crystal  symmetry  case  functional  remark  result
ordered Cd$_{0.75}$Zn$_{0.25}$S$_{0.5}$Te$_{0.5}$  P3m1  neutral vacant Cd site (Va$_{Cd}$) (site 3 of 3), calculated in a cell of 32 atoms  BEEF-vdW  doubtful  total spin magnetic moment of the cell 0.213 Bohr magnetons; maximum spin magnetic moment on a single atom 0.040 Bohr magnetons
rhombohedral double perovskite Ba$_{2}$BiO$_{6}$Ta  -  neutral Ta-on-Ba antisite defect (Ta$_{Ba}$), calculated in a cell of 40 atoms  r2SCAN+D3(BJ)-ATM  -  total spin magnetic moment of the cell 1 Bohr magnetons; maximum spin magnetic moment on a single atom 0.083 Bohr magnetons
Ga2Al5P5As2  Cm  neutral Al vacancy (site 5 of 5), 28-atom cell  DFT-PBEsol  doubtful  total spin magnetic moment of the cell 0.279 Bohr magnetons; maximum spin magnetic moment on a single atom 0.042 Bohr magnetons
HgGaAlS3Se  P1  Sb substituting for Hg, 1 in 5  DFT-PBEsol  -  total spin magnetic moment of the cell 1 Bohr magnetons; maximum spin magnetic moment on a single atom 0.259 Bohr magnetons
ordered W$_{0.25}$Mo$_{0.75}$S$_{1.5}$Te$_{0.5}$  P-6m2  neutral interstitial Mo (Mo$_{i}$), calculated in a cell of 36 atoms  DFT (LDA)  doubtful: the cells may differ in a second way, such as a distortion that only some of them made, so their differences needn't come from the stated change  total spin magnetic moment of the cell 0.455 Bohr magnetons; maximum spin magnetic moment on a single atom 0.121 Bohr magnetons
CoNi2AgAl4  P4/mmm  neutral Ni-on-Ag antisite, 32-atom cell  r2SCAN+rVV10  doubtful  total spin magnetic moment of the cell 5.256 Bohr magnetons
CaO$_{3}$Sn  R-3  Sn-site Cd (Cd$_{Sn}$), 1/6 substitution  PBEsol+U  -  total spin magnetic moment of the cell 2 Bohr magnetons; maximum spin magnetic moment on a single atom 0.301 Bohr magnetons
monoclinic ZrO2  P21/c  Bi substituting for Zr, 1 in 16  EV93  -  total spin magnetic moment of the cell 0.997 Bohr magnetons; maximum spin magnetic moment on a single atom 0.227 Bohr magnetons